compound & space group & case & theory & remark & result \\
\hline
TaCo & Immm & - & LDA (VWN) & doubtful: it includes the strain energy of another functional's geometry & energy relative to the Pnma structure 56.97 meV/atom \\
Rb2PbHfSe4 & P2/m, monoclinic & - & PBEsol & - & hole mass (harmonic mean over directions) 0.344 m_e; shear modulus (Hill average) 22.54 GPa; Young's modulus (Hill average) 56.44 GPa; Poisson's ratio (Hill average) 0.252; longitudinal speed of sound in a polycrystal 3.328 km/s \\
NbTaCo10 & P312 & at 1.5 GPa & PBEsol & - & net magnetic moment 0.77 μB per atom \\
MgCd2Sn2S5 & R-3m, rhombohedral & on the lattice of MgCd2Sn2Se5 & HSE06 & - & calculated smallest direct gap 1.167 eV \\
NdRh6Ge4 & P-6m2 & - & SG4 & 4f levels left out & calculated band gap 0.00 eV \\
WIrNi2Ge2 & P4mm, tetragonal & - & PET-OMat-S (machine-learned potential) & - & lowest optical phonon at the zone centre (negative if imaginary) 82.14 cm⁻¹ \\
Co5AlCu & I4mm & - & SevenNet-0 (machine-learned potential) & - & lowest optical phonon at the zone centre (negative if imaginary) 73.00 cm⁻¹ \\
CaMgAg2Au3 & C2 & - & r2SCAN+SOC & - & volume 19.4 Å³ per atom \\
CoNiPt2 & P-1, triclinic & - & PBEsol & - & density of states within about 0.2 eV of the Fermi level 1.137 states/eV per atom; spin polarisation near the Fermi level -59.32 %; largest spin moment on one atom 1.920 μB \\
CoSb2-type IrN2 & - & -1% uniaxial strain along [010] & HSE06 & - & calculated smallest direct gap 1.741 eV; hole mass (harmonic mean over directions) 0.388 m_e; energy relative to the unstrained cell 2.712 meV/atom; uniaxial stress, positive in tension -9.338 GPa \\
SnPt4S7Se3 & P3m1, trigonal & at 3 GPa & r2SCAN+D3(BJ) & - & change in volume -7.101 % \\
RbKTe5 & Cm & - & PBEsol & - & formation energy -0.51 eV per atom \\
Na2Li2CaBi2 & R-3m, rhombohedral & - & vdW-DF-C09 & - & shear modulus (Hill average) 19.12 GPa; Young's modulus (Hill average) 46.03 GPa; elastic constant C11 56.77 GPa; elastic constant C12 11.45 GPa; elastic constant C13 13.46 GPa \\
L12 LaPd3 & Pm-3m & - & HSE06 & - & density of states within about 0.4 eV of the Fermi level 0.197 states/eV per atom \\
C40 CrSi2 & - & +0.5% uniaxial strain along [0001] & r²SCAN & - & lowest optical phonon at the zone centre (negative if imaginary) 210.4 cm⁻¹ \\
In2GaP3 & C2/m & - & PET-OMat-S (machine-learned potential) & without LO-TO splitting & highest zone-center phonon frequency 421 cm⁻¹ \\